Ca$_3$GaSn$_{12}$ (P4/mmm) by r²SCAN -> average Bader charge of Ca 1.33 e, average Bader charge of Ga 0.08 e, average Bader charge of Sn -0.34 e
C$_{15}$H$_{13}$N$_3$O$_5$ (P$\bar{1}$) by r2SCAN+rVV10 -> average Bader charge of C 0.13 e, average Bader charge of H 0.21 e, average Bader charge of O -0.75 e, average Bader charge of N -0.32 e
MgV$_2$O$_4$ (Pbcm) by r2SCAN+U -> average Bader charge of Mg 1.77 e, average Bader charge of V 1.91 e, average Bader charge of O -1.40 e
Cu$_2$RhO$_2$(SeO$_4$) (C2/c) by r2SCAN+U -> average Bader charge of Cu 1.04 e, average Bader charge of Rh 1.55 e, average Bader charge of Se 2.41 e, average Bader charge of O -1.01 e